Simulation summary

Task: estimate the PBEsol result for AgCu2Cl3 [I-4m2].
Answer: formation energy -0.41 eV/atom

Task: estimate the PET-OMat-S+D3(BJ) (machine-learned potential) result for MoSeTe [P-6m2] (P-6m2 ordering, 7% unlike pairs).
Answer: formation energy -0.46 eV/atom